Computed values

* Hg₄Se₂STe in Amm2: HSE12s atomic volume 30 Å3/atom